{"formula": "Pm-3m NiAl(110) on Fm-3m NiO(100)", "xc": "r2SCAN+rVV10", "minimum interfacial distance [Å]": 1.89, "interface dipole [eV]": 0.95}
{"formula": "bilayer with MoSi2N4 on top of WTeSe", "xc": "r2SCAN+rVV10 with HSE06 band edges", "Ec(MoSi2N4) - Ec(WTeSe) [eV]": 0.294}
{"formula": "P6422 TaSi2(10-10) on P-4m2 AlInP2(112) [zincblende (110)]", "xc": "r2SCAN+rVV10", "remark": "this method failed a lab check: work of separation", "interface separation energy [J/m^2]": 1.83}
{"formula": "GaSb(110)/Zn2SnO4(010) [spinel (110)] interface", "xc": "r2SCAN+rVV10 with HSE06 band edges", "Ev(GaSb) - Ev(Zn2SnO4) [eV]": 2.58, "Ec(GaSb) - Ec(Zn2SnO4) [eV]": 0.38}
{"formula": "ZnSnAs2(100)/GaSb(100) interface, coincidence cell 2", "xc": "r2SCAN+rVV10", "remark": "not checked against measurements", "Ev(ZnSnAs2) - Ev(GaSb) [eV]": -0.29, "Ec(ZnSnAs2) - Ec(GaSb) [eV]": -0.31}
{"formula": "Sr(111) on B-ended HfB2(0001) (aluminium diboride structure)", "xc": "r2SCAN+rVV10", "work of interfacial separation per unit area [J/m^2]": 3.53, "equilibrium contact angle [°]": 0, "interfacial distance [Å]": 2.21}
{"formula": "Zn2SnO4(010) [spinel (110)]/cubic CdSe(110) interface", "xc": "r2SCAN+rVV10 with HSE06 band edges", "Ev(Zn2SnO4) - Ev(CdSe) [eV]": -1.15, "Ec(Zn2SnO4) - Ec(CdSe) [eV]": 0.28}
{"formula": "NiP3 on top of AlGaAs2(001)", "xc": "DFT-r2SCAN", "energy per unit interface area [J/m^2]": 0.82}
{"formula": "Sr(111) on Ti-ended Ti2AlC(0001) (211 MAX structure)", "xc": "r2SCAN+rVV10", "work of interfacial separation per unit area [J/m^2]": 2.03, "adhesion energy Wad (capped at twice the metal's surface energy) [J/m^2]": 0.86, "equilibrium contact angle [°]": 0, "interfacial distance [Å]": 3.05}
{"formula": "amorphous Al0.9Y0.1O0.91N0.39 on 4H-SiC", "xc": "r2SCAN with hybrid band edges", "remark": "a learned potential made the glass", "valence band offset (VBO, barrier for holes) [eV]": 1.543}
{"formula": "I4/mcm Mo2B(101) on P63/mmc Re(10-10)", "xc": "r2SCAN+rVV10", "interface separation energy [J/m^2]": 5.91, "minimum interfacial distance [Å]": 2.20, "ΔΦ (Mo2B relative to Re) [eV]": -0.73}
{"formula": "RuAl(111)/Bi2Te3(0001)", "xc": "r2SCAN+rVV10", "remark": "this method failed a lab check: work of separation", "interface separation energy [J/m^2]": 2.63}
{"formula": "PbSe(110)/cubic ZnS(110)", "xc": "r2SCAN+rVV10", "interface separation energy [J/m^2]": 0.37, "minimum interfacial distance [Å]": 2.50, "interface dipole [eV]": -0.92}
{"formula": "YZn(110)/TaRu(101)", "xc": "r2SCAN+rVV10", "interface separation energy [J/m^2]": 3.29, "minimum interfacial distance [Å]": 2.72, "ΔΦ (YZn relative to TaRu) [eV]": -1.00}
{"formula": "ScNi2(100)/CaSb2O6(10-12) interface", "xc": "r2SCAN+rVV10 with HSE06 band edges", "remark": "this method failed a lab check: a barrier's change between two metals on one substrate", "n-type Schottky barrier [eV]": 0.07, "p-type Schottky barrier [eV]": 4.74}
{"formula": "LiAlGe(110)/ferroelectric orthorhombic ZrO2(110)", "xc": "r2SCAN+rVV10", "interface separation energy [J/m^2]": 1.52, "minimum interfacial distance [Å]": 1.77, "interface dipole [eV]": 1.85}
{"formula": "Ama2 Sr2SnS4(100) on P63mc CdSe(10-10)", "xc": "r2SCAN+rVV10 with HSE06 band edges", "Ev(Sr2SnS4) - Ev(CdSe) [eV]": -0.39, "Ec(Sr2SnS4) - Ec(CdSe) [eV]": 1.74}
{"formula": "F-43m InAs(110) on Cmcm Ta3N5(001)", "xc": "r2SCAN+rVV10 with HSE06 band edges", "Ev(InAs) - Ev(Ta3N5) [eV]": 0.86, "Ec(InAs) - Ec(Ta3N5) [eV]": -1.08}
{"formula": "Au(111) on top of ZrO2(001) (tetragonal zirconia type)", "xc": "r2SCAN+rVV10", "interfacial distance [Å]": 2.57}
{"formula": "α-FeSi2 on c-BN(110)", "xc": "r2SCAN with HSE06 band edges", "remark": "this method failed its lab check", "n-type Schottky barrier [eV]": 2.90, "p-type Schottky barrier [eV]": 2.88}
{"formula": "Pt2Ge on InGaP2(001)", "xc": "r2SCAN with HSE06 band edges", "remark": "this method failed a lab check: a barrier's change between two contacts on one III–V crystal; this method failed a lab check: a barrier's change between two nitrides or other such compounds on Si or Ge", "n-type Schottky barrier [eV]": 1.09, "p-type Schottky barrier [eV]": 0.64}
{"formula": "a-Zn0.6Al0.4O1.2 gate dielectric on GaN", "xc": "r2SCAN with hybrid band edges", "remark": "a learned potential made the glass; this method failed a lab check: barrier for electrons", "conduction band offset (CBO, Zn0.6Al0.4O1.2 relative to GaN) [eV]": 0.53}
{"formula": "NdTe(100)/K3OI(100) interface", "xc": "r2SCAN+rVV10 with HSE06 band edges", "remark": "this method failed a lab check: a barrier's change between two metals on one substrate; 4f levels left out", "n-type Schottky barrier [eV]": 0.13, "p-type Schottky barrier [eV]": 2.23}
{"formula": "P-3m1 NiTe2(0001) on P-3m1 BaMg2P2(0001)", "xc": "r2SCAN+rVV10 with HSE06 band edges", "remark": "this method failed a lab check: a barrier's change between two metals on one substrate", "n-type Schottky barrier [eV]": 1.08, "p-type Schottky barrier [eV]": 0.67}